| crystal | system | method | remark | result |
|---|---|---|---|---|
| non-crystalline In–Ga–Zn oxide with [In]:[Ga]:[Zn] = 1:2:1 | O atom (bonded to 2 In, 1 Ga and 1 Zn at 1.86 to 2.24 Å), pristine, quenched model 2 | HSE06 on r²SCAN geometries | such values missed their lab check; a learned potential made the glass; the sign means little, as η is near 1 | quadrupole coupling C_Q of ¹⁷O -2.51 MHz |
| amorphous oxide of In and Ga in the atomic ratio 2:1 | O atom (bonded to 3 In at 2.00 to 2.10 Å), pristine, quenched model 2 | r²SCAN with semicore states | such values missed their lab check; a learned potential made the glass | quadrupole coupling C_Q of ¹⁷O 5.53 MHz |
| low-density a-InGaZnO₄ (ρ = 5.24 g/cm³) | O atom (bonded to 2 In and 2 Zn; 3.39 Å from the defect) at an O vacancy holding one H (charge -1; as H on metal; the missing O was bonded to 1 In, 2 Ga and 1 Zn; nearest metals Zn at 1.6 Å, In at 2.0 Å, Ga at 2.3 Å, In at 3.2 Å and Ga at 3.4 Å) | HSE06 on r²SCAN geometries | such values missed their lab check; a learned potential made the glass; it may ionize in a larger cell; metals trap two of the electrons, and in HSE06 such forms are almost never as stable as charge +1 | quadrupole coupling C_Q of ¹⁷O 4.02 MHz |
| amorphous oxide of In and Ga in the atomic ratio 3:1 | O atom (bonded to 4 In; to 3 In without the defect; 3.65 Å from the defect) at interstitial H (charge -1; as a hydroxyl; nearest metals Ga at 2.5 Å, In at 2.6 Å, In at 2.9 Å, Ga at 3.0 Å and In at 3.1 Å) | HSE06 on r²SCAN geometries | such values missed their lab check; a learned potential made the glass; metals trap two of the electrons, and in HSE06 such forms are almost never as stable as charge +1 | quadrupole coupling C_Q of ¹⁷O 4.48 MHz |
| non-crystalline In–Ga–Zn oxide with [In]:[Ga]:[Zn] = 3:1:2 | O atom (bonded to 2 In, 1 Ga and 1 Zn; 3.13 Å from the defect) at an O vacancy (charge 0; the missing O was bonded to 1 In, 2 Ga and 1 Zn; nearest metals In at 1.7 Å, Ga at 2.0 Å, Zn at 2.1 Å, Ga at 2.2 Å and In at 3.7 Å) | r²SCAN | such values missed their lab check; a learned potential made the glass; it may ionize in a larger cell | quadrupole coupling C_Q of ¹⁷O -1.94 MHz; field-gradient asymmetry η 0.40 |
| amorphous oxide of In and Ga in the atomic ratio 1:1 | O atom (bonded to 1 In and 2 Ga; 2.73 Å from the defect) at an O vacancy holding two H (charge +2; as one H on metal and a hydroxyl; the missing O was bonded to 1 In and 2 Ga; nearest metals Ga at 1.8 Å, Ga at 1.9 Å, In at 2.4 Å, Ga at 3.4 Å and In at 3.8 Å) | LAK on r²SCAN geometries | such values missed their lab check; a learned potential made the glass | quadrupole coupling C_Q of ¹⁷O 3.82 MHz |
| non-crystalline In–Ga–Zn oxide with [In]:[Ga]:[Zn] = 5:1:3 | O atom (bonded to 1 In and 3 Zn; 3.67 Å from the defect) at an O vacancy (charge 0; the missing O was bonded to 2 In, 1 Ga and 1 Zn; nearest metals Ga at 1.8 Å, In at 2.1 Å, In at 2.1 Å, Zn at 2.5 Å and Ga at 3.5 Å) | LAK on r²SCAN geometries | such values missed their lab check; a learned potential made the glass | quadrupole coupling C_Q of ¹⁷O 2.95 MHz |
| amorphous oxide of In and Zn in the atomic ratio 5:1 | O atom (of a hydroxyl; neighbours In at 2.19 Å (which has 5 O), In at 2.24 Å (6 O), In at 2.32 Å (3 O); H at 1.008 Å; 1.01 Å from the defect) at interstitial H (charge -1; as a hydroxyl; nearest metals In at 2.4 Å, In at 2.6 Å, In at 2.6 Å, In at 2.9 Å and In at 3.0 Å) | HSE06 on r²SCAN geometries | such values missed their lab check; a learned potential made the glass; it may ionize in a larger cell; metals trap two of the electrons, and in HSE06 such forms are almost never as stable as charge +1; includes a lasting rearrangement of the glass | quadrupole coupling C_Q of ¹⁷O 4.78 MHz; field-gradient asymmetry η 0.67 |
| non-crystalline In–Ga–Zn oxide with [In]:[Ga]:[Zn] = 2:1:1 | O atom (bonded to 1 In, 1 Ga and 1 Zn at 1.83 to 2.07 Å), pristine, quenched model 6 | HSE06 on r²SCAN geometries | such values missed their lab check; a learned potential made the glass | quadrupole coupling C_Q of ¹⁷O 4.29 MHz |
| amorphous oxide of Ga and Zn in the atomic ratio 5:1 | O atom (bonded to 3 Ga at 1.87 to 1.98 Å), pristine, quenched model 1 | r²SCAN | such values missed their lab check; a learned potential made the glass | quadrupole coupling C_Q of ¹⁷O 3.74 MHz; field-gradient asymmetry η 0.89 |
| non-crystalline In–Ga–Zn oxide with [In]:[Ga]:[Zn] = 4:2:3 | O atom (bonded to 2 In and 2 Zn at 2.04 to 2.18 Å), pristine, quenched model 5 | r²SCAN | such values missed their lab check; a learned potential made the glass | quadrupole coupling C_Q of ¹⁷O 2.48 MHz; field-gradient asymmetry η 0.67 |
| non-crystalline In–Ga–Zn oxide with [In]:[Ga]:[Zn] = 2:1:2 | O atom (bonded to 2 In and 2 Zn at 1.96 to 2.16 Å), pristine, quenched model 3 | LAK on r²SCAN geometries | such values missed their lab check; a learned potential made the glass; the sign means little, as η is near 1 | quadrupole coupling C_Q of ¹⁷O 2.62 MHz |